First-principles data

At the EAM (force field) level, the rhombohedral Ti2W3 (0001) surface (R-3m, rhombohedral) (film thickness 4.6 Å) shows a surface energy of 1.89 J/m².

According to GGA-PBEsol, the (001) surface of HfNb2Sb (Cmcm) (5.3 Å film) has a surface energy of 2.01 J/m².

According to DFT-LDA, the tetragonal Ti4CO (110) surface (I4_1md, tetragonal) (film thickness 9.9 Å) (remark: doubtful: it includes the strain energy of another functional's geometry) has a surface energy of 3.29 J/m².

According to vdW-DF, the monoclinic VTaC2 (100) surface (C2/m, monoclinic) (film thickness 19.4 Å) (remark: doubtful: it includes the strain energy of another functional's geometry) has a surface energy of 1.34 J/m².

At the HISS level, the monoclinic Ba2Mg2Ga (001) surface (C2/c, monoclinic) (film thickness 11.2 Å) (remark: doubtful: it includes the strain energy of another functional's geometry) shows a surface energy of 0.52 J/m².

According to r2SCAN meta-GGA, the rhombohedral La2Pd6Al (0001) surface (R-3m, rhombohedral) (film thickness 17.4 Å) has a surface energy of 0.98 J/m².

According to PET-OMat-S (machine-learned potential), the tetragonal MnNi3 (100) surface (I4/mmm, tetragonal) (film thickness 8.8 Å) has a surface energy of 2.34 J/m².

According to HISS, the tetragonal La4CoBi2 (100) surface (I4/mmm, tetragonal) (film thickness 9.9 Å) (remark: doubtful: it includes the strain energy of another functional's geometry) has a surface energy of 0.73 J/m².

According to r2SCAN meta-GGA, the tetragonal ordered SnS0.2Se0.8 (001) surface (I4/mmm, tetragonal) (film thickness 14.8 Å) has a surface energy of 0.20 J/m².

At the r2SCAN meta-GGA level, the (101) surface of Y6In3O2 (I4/mmm) (13.7 Å film) shows a surface energy of 1.05 J/m².

According to r2SCAN meta-GGA, the trigonal MgYPt2Si2 (11-20) surface (P-3m1, trigonal) (film thickness 6.3 Å) has a surface energy of 1.55 J/m².

At the MACE-MPA-0 (machine-learned potential) level, the monoclinic Zr6C5O (010) surface (C2/m, monoclinic) (film thickness 9.9 Å) shows a surface energy of 3.38 J/m².

According to MACE-MPA-0+D3(BJ) (machine-learned potential), the monoclinic CuAlSeTe (010) surface (Cc, monoclinic) (film thickness 12.2 Å) has a surface energy of 0.55 J/m².

According to PET-OMat-S (machine-learned potential), the rhombohedral Ag2Cu7 (11-20) surface (R-3, rhombohedral) (film thickness 9.1 Å) has a surface energy of 1.25 J/m².

According to SevenNet-l3i5 (machine-learned potential), the orthorhombic Cd2HgSSe2 (010) surface (Cmc2_1, orthorhombic) (film thickness 3.7 Å) has a surface energy of 0.16 J/m².

According to GGA-PBEsol, the tetragonal IrPtNi2Al4 (100) surface (I4mm, tetragonal) (film thickness 4.1 Å) has a surface energy of 1.92 J/m².